Simulation summary

PBEsol on HSE06 geometries predicts that interstitial tantalum (Taᵢ) in β-silicon nitride (P6₃/m) (charge +1, spin 1, about S6 symmetry, nucleus: Si with 4 N at 1.72 to 1.76 Å, 3.48 Å from the atom with the most spin, mean of 6 alike) has a N↑ − N↓ in the atom's Voronoi cell of 0.007 electrons. rev-vdW-DF2//r2SCAN+rVV10 predicts that EtOH adsorbed on a free monolayer of MoS2, with one top S in 16 missing (adsorbed without dissociation, 0.72/nm²) (remark: not checked against measurements) has a ΔE_ads (negative means binding) of -0.32 eV. r2SCAN+rVV10 gives C on Al's site in AlSb (F-43m) a no. of unpaired electrons for defect charge +1 of 0.0, a no. of unpaired electrons for defect charge 0 of 1, a no. of unpaired electrons for defect charge -1 of 0.0 and a local magnetic moment on the C atom in charge state 0, within its PAW sphere of 0.14 μ_B. ωB97X-D3(BJ) predicts that gaseous AlHMe (name: hydrido(methyl)aluminium) has a distance from central Al to ligand H of 1.605 Å, an Al–C separation of 1.965 Å and a C–Al–H angle of 117 deg. r2SCAN meta-GGA predicts that Al/Ta co-doped tetragonal ZrO₂ (P42/nmc) with 6.25% Al and 6.25% Ta on the cation sites (in-plane lattice fixed to the polar phase's (001) plane at 0% biaxial strain, most stable orientation of this phase, one Zr₂₈Al₂Ta₂O₆₄ special quasirandom structure) (remark: not checked against measurements; the tetragonal cell is distorted, and is tetragonal only on average) has a tr(ε∞)/3 of 4.94. transition-state theory with Eckart tunneling on ωB97M-V//ωB97X-D3(BJ) gives the gas-phase ligand exchange Ir(acac)(CO)2 + AlH3 → IrH(CO)2 + AlH2(acac) (acac: acetylacetonate) (remark: not checked against measurements; in ωB97M-V at 300 °C it's limited by collisions, so only an upper bound; part of the path wasn't followed, so the barrier may be higher; overstated, as the saddle lies below the reactants) a log10(k∞/k_coll) at 100 °C of 0.0, a log10(k∞/k_coll) at 200 °C of 0.0, a log10(k∞/k_coll) at 300 °C of -0.1 and a log10(k∞/k_coll) at 400 °C of -0.5. LAK + Boltzmann transport with a constant relaxation time gives hcp osmium (geometry optimized at the r²SCAN level) (remark: the same calculation in r2SCAN missed its lab check on Hall coefficients for a constant mean free path; the mean Hall coefficient's sign depends on the scattering that is assumed) an ordinary RH at 295 K (H ∥ a, low-field limit, negative if electron-like) of 0.152 ×10⁻¹⁰ m³/C, an ordinary part of the weak-field Hall coefficient at 295 K for H//c (RH < 0 if electron-like) of -0.351 ×10⁻¹⁰ m³/C and an orientation-averaged normal Hall coefficient at 295 K (low field, negative for n-type conduction) of -0.016 ×10⁻¹⁰ m³/C. PBEsol + Boltzmann transport with a constant relaxation time gives orthorhombic Hf₃P₂ (Pnma) (structure optimized with r2SCAN, axes chosen so that a > c > b) (remark: the same calculation in r2SCAN missed its lab check on Hall coefficients for a constant mean free path) an ordinary RH at 295 K (H ∥ a, low-field limit, negative if electron-like) of -9.92 ×10⁻¹⁰ m³/C, a low-field ordinary Hall constant at 295 K for a field applied along the b direction (positive if hole-like) of -28.3 ×10⁻¹⁰ m³/C, an ordinary part of the weak-field Hall coefficient at 295 K for H//c (RH < 0 if electron-like) of 2.62 ×10⁻¹⁰ m³/C and an orientation-averaged normal Hall coefficient at 295 K (low field, negative for n-type conduction) of -11.9 ×10⁻¹⁰ m³/C. HSE06 at r2SCAN's lattice predicts that an aluminum-on-silicon substitution next to an aluminum-on-silicon substitution (AlSi–AlSi) in sinoite (disilicon dinitride oxide) (charge -1, C1 symmetry, atom: the defect's Al, with 1 O and 3 N as neighbours) has a highest local vibrational mode (LVM) frequency with only this atom allowed to move of 596 cm⁻¹. r2SCAN meta-GGA predicts that a tellurium-on-oxygen substitution (TeO) in monoclinic zirconium dioxide (P2₁/c) (O site type: 4 × Zr at mean 2.21 Å, spin polarization 1 μB at q = +3 and 0 μB at q = +2, metastable minimum used for q = +2) (remark: it has rearranged away from the named sites; one charge is never the lowest (negative U)) has a mass-weighted atomic displacement between the relaxed +3 and +2 charge states of 3.16 amu^½ Å and a maximum displacement of any atom between the q = +3 and q = +2 geometries of 0.26 Å. r2SCAN+rVV10 predicts that the reaction In-O + H2O → In-OH + H-O of one molecule with one In-O bond in non-crystalline InGaZnO₄ (at one 2.09 Å bond picked as typical, with the attacked In bonded to 5 O, and the leaving O to 1 Ga, 1 Zn and 1 In at angles of 102° and 137° to the bond, with the molecule beside it, before it reacts) (remark: a learned potential made the glass; other bonds change too) has a partial charge of the attacked indium from Bader analysis of 1.92 e, a QTAIM charge of the leaving O atom of -1.30 e, a net Bader charge on the reacting molecule's O of -1.32 e and a transferred-H Bader charge of 0.64 e. r2SCAN with semicore states gives an O atom (bonded to 3 Ga at 1.82 to 2.20 Å) in amorphous Ga₂O₃ (a-Ga₂O₃) (defect-free, melt-quenched sample 4) (remark: such values missed their lab check; a learned potential made the glass) a ¹⁷O quadrupole coupling C_Q (eQV_zz/h) of 5.67 MHz. HSE06 hybrid DFT gives an As dangling bond (backed by one As, one Ga and one In) near the interface of Al2O3 on As-terminated In0.5Ga0.5As(001) (0.9 Å into the In0.5Ga0.5As from interface 1, the upper As-terminated (001) face of In0.5Ga0.5As against Al2O3) (remark: one site in one model; the carrier is trapped on other atoms nearby; this method missed its lab check) an isotropic 75As hyperfine splitting constant of the atom bearing the most spin density, in the 0 charge state of 186.4 MHz. r2SCAN meta-GGA predicts that an In atom (bonded to 6 O at 2.13 to 2.45 Å) in amorphous In-Ga oxide (In:Ga = 3:1) (defect-free, quenched sample 2) (remark: such values missed their lab check, which had only other elements; a learned potential made the glass) has a QCC C_Q for In-115 of -108 MHz and an electric field gradient asymmetry parameter of 0.79. GGA-PBEsol gives V_Mo-mediated Ru_Mo diffusion in Mo (molybdenum) (path: the lowest for long-range travel) (remark: a rival form or path lies close; this method missed its lab check) an activation energy for migration under hydrostatic strain, volume change -1.5% of 1.183 eV, an activation energy for migration under hydrostatic strain, volume change +1.5% of 1.195 eV, a migration energy at -2% biaxial strain in the (110) plane for the most favorable orientation of 1.100 eV, a migration energy at +2% biaxial strain in the (110) plane for the most favorable orientation of 1.065 eV, a lowest migration barrier over all orientations with uniaxial stress along [100] giving -1% strain of 1.173 eV and a lowest migration barrier over all orientations with uniaxial stress along [100] giving +1% strain of 1.171 eV. RPBE//r2SCAN+rVV10 predicts that the etch step (*Si)GeCl3 + Cl2(g) → *SiCl + GeCl4(g) (Cl2 breaking the last Ge-Si back bond; once the site has reacted with 2 Cl2) on Si₀.₅Ge₀.₅(100)-2×1 capped with one Cl per dimer atom (one Ge at the site coordinated before the step to Cl at 2.17, 2.17 and 2.17 Å and Si at 2.52 Å, 1.22 nm² simulation cell) (remark: not checked against measurements; includes the strain of a crowded layer; one random arrangement of the alloy) has a ΔEr from isolated reactants to desorbed products of -4.44 eV.